Calculated properties

According to r2SCAN meta-GGA, Mn2Ni2SiAs (Pmc21) has a V/N of 12.9 Å³/atom.
At the r²SCAN+rVV10 level, Mg2BiSe3F (P21/c, monoclinic) shows a V/N of 22.1 Å³/atom.
According to DFT (PBEsol), PtLuRbTeO7 (Ima2, orthorhombic) has a V/N of 12.8 Å³/atom.
At the r²SCAN+U+rVV10 level, CrMoF7 (P-1) shows a V/N of 13.3 Å³/atom.
At the r2SCAN meta-GGA level, ZrAu2Pt2O5 (P21/m, monoclinic) shows a V/N of 13.4 Å³/atom.
At the r2SCAN meta-GGA level, B20 TcSi shows a V/N of 13.3 Å³/atom.
At the r2SCAN meta-GGA level, Cr5Ge (R-3m, rhombohedral) shows a V/N of 14.8 Å³/atom.
At the r2SCAN meta-GGA level, Ca2CuGe2As (R3m) shows a V/N of 21.8 Å³/atom.
According to DFT (PBEsol), Al9Pt3Sm (R32, rhombohedral) has a V/N of 17.5 Å³/atom.
At the r2SCAN meta-GGA level, GaZnMn6Nb6Si4 (Pmm2, orthorhombic) shows a V/N of 15.0 Å³/atom.
At the r²SCAN+rVV10 level, Sn4AlCsS10 (P-1, triclinic) shows a V/N of 25.9 Å³/atom.
According to r2SCAN meta-GGA, GaCoMn4 (P42/mmc, tetragonal) has a V/N of 13.5 Å³/atom.